Computed values

We ran r2SCAN ΔSCF on r2SCAN+rVV10 geometries on an O atom (in Cl3MoO; bonded to Mo) of the adsorbed product of the step O-H* + MoOCl4 → O-MoOCl3* + HCl on hydroxylated m-HfO2(-111) slab with 2.3 singly coordinated and 2.3 bridge-bonded OH groups per nm² of surface (0.76 nm⁻² coverage) (remark: not checked against measurements; the product may have lower forms) and found that its initial-state part of the O 1s shift (relative to O bonded to Mo in gaseous MoOCl4) is -1.87 eV.
When an O atom (bonded to C, and to Al of the surface; accepting an H bond from O) of intact adsorbed acetylacetone (enol) on bare, unpassivated (0001) surface of the α polymorph of Al2O3 (0.73 nm⁻² coverage) is calculated with r2SCAN ΔSCF on r2SCAN+rVV10 geometries (remark: at best metastable, as a reacted form is lower), the initial-state part of the O 1s shift (relative to the substrate's own line) is 2.63 eV.
We ran r2SCAN ΔSCF on r2SCAN+rVV10 geometries on an O atom (in C4H12NO3Si; bonded to 2 O) of the adsorbed product of the step O-SiMe2(NMe2)* + O3 → O-SiMe2(NMeCH2-OOOH)* (earlier: SiMe2(NMe2)2 binds at O-H and loses NMe2 as HNMe2) on hydroxylated α-cristobalite SiO2(101) (single silanols, 4.9 OH/nm²) (0.61 nm⁻² coverage) (remark: not checked against measurements; the product may have lower forms) and found that its initial-state part of the O 1s shift (relative to O bonded to 2 O in gaseous O3) is -4.25 eV.
When an O atom (bonded to 2 Si at 1.62 to 1.64 Å with an angle of 132°; 5.3 Å from the defect's centre; 1.6 Å into the amorphous SiO2 from the interface) at a regular Si-Si bond with added F (charge 0; spin moment 1 μB; 0.5 Å into the Si from the interface) in a stack of SiO2 on Si(001) (model 3) is calculated with PBEsol ΔSCF on HSE06 geometries (remark: atoms' shifts narrowly missed their lab check; one small model of the interface; the passivant doesn't stay bonded at the defect; the named bond stays whole, and another breaks), the initial-state part of the O 1s shift (relative to the mean line inside the amorphous SiO2 without the defect) is -0.11 eV and the final-state (screening) part of the O 1s shift (relative to the mean line inside the amorphous SiO2 without the defect) is -0.76 eV.
We ran r2SCAN ΔSCF on r2SCAN+rVV10 geometries on a surface O atom (bonded to Zn and Ga, and to O of the adsorbate; 0.6 Å below the adsorbate-free surface's top heavy atom) beside intact adsorbed O3 on amorphous InGaZnO4 surface with OH at an areal density of 6.9 nm⁻² (0.86 nm⁻² coverage) (remark: its lab check passed, but had no case like this; one small patch, and a learned potential made the glass; the surface is metastable, as it has a lower form; a bond of the surface opens) and found that its initial-state part of the O 1s shift (relative to the substrate's own line) is 1.95 eV.
We ran r2SCAN ΔSCF on r2SCAN+rVV10 geometries on an O atom (bonded to Mo; one of 2 alike) of intact adsorbed MoO2Cl2 on silicon (100) surface (2×1) whose dimers each carry one hydrogen atom and one NH2 group, with all the groups on the same side of the row (0.85 nm⁻² coverage) (remark: not checked against measurements; at best metastable, as a reacted form is lower) and found that its initial-state part of the O 1s shift (relative to O bonded to Mo in gaseous MoO2Cl2) is -1.81 eV.
We ran PBEsol ΔSCF on HSE06 geometries on an O atom (bonded to 3 Hf at 2.05 to 2.29 Å; 2.8 Å from the defect's centre; 1.7 Å into the amorphous HfO2 from the interface) at Ti on Hf's site (charge -3; spin moment 1 μB; at the interface) in a stack of amorphous HfO2 on amorphous SiO2 (remark: atoms' shifts narrowly missed their lab check; one small model of the interface; includes a wider rearrangement of the stack; atoms move off their sites) and found that its initial-state part of the O 1s shift (relative to the mean line inside the amorphous HfO2 without the defect) is -0.78 eV and its final-state (screening) part of the O 1s shift (relative to the mean line inside the amorphous HfO2 without the defect) is -0.18 eV.